Relaxed structures from a DFT study of the gas-phase protolysis Hf(CH3O)4 + PH3 → Hf(CH3O)3(PH2) + CH3OH

They can include metastable forms and fragments. Learned potentials proposed many of the starting structures.

A free molecule (3 C, 11 H, 1 Hf, 3 O and 1 P atoms, singlet), relaxed in ωB97X-D3(BJ):
19
pbc="F F F"
Hf 0.094 0.393 0.015
C 0.705 -0.52 3.139
H -0.252 -0.772 3.628
H 1.347 -1.418 3.145
H 1.201 0.265 3.735
O 0.49 -0.073 1.833
C -3.167 0.514 -0.551
H -3.533 1.53 -0.776
H -3.701 0.144 0.341
H -3.417 -0.141 -1.404
O -1.787 0.535 -0.33
C 1.563 -1.677 -2.116
H 2.076 -2.485 -1.565
H 2.309 -1.16 -2.744
H 0.809 -2.135 -2.78
O 0.964 -0.778 -1.232
P 1.039 2.799 -0.304
H 2.371 2.292 -0.316
H 0.891 2.687 -1.717

The products' complex (4 C, 15 H, 1 Hf, 4 O and 1 P atoms, singlet), relaxed in ωB97X-D3(BJ):
25
pbc="F F F"
Hf 0.125 -0.077 0.246
C 0.799 -1.784 2.99
H 1.198 -2.767 2.683
H -0.052 -1.955 3.673
H 1.587 -1.251 3.551
O 0.401 -1.041 1.881
C -2.82 -0.088 1.343
H -2.4 -0.682 2.176
H -3.308 0.805 1.773
H -3.598 -0.695 0.846
O -1.825 0.291 0.426
C 0.939 -1.871 -2.375
H 1.995 -1.921 -2.692
H 0.555 -2.905 -2.307
H 0.368 -1.344 -3.162
O 0.827 -1.217 -1.149
C 0.021 2.442 -2.173
H 0.188 3.264 -1.46
H -0.613 2.783 -3.006
H 0.988 2.107 -2.569
O -0.578 1.315 -1.528
P 1.662 1.984 0.808
H -1.46 1.516 -1.172
H 2.423 1.867 -0.389
H 2.577 1.227 1.587
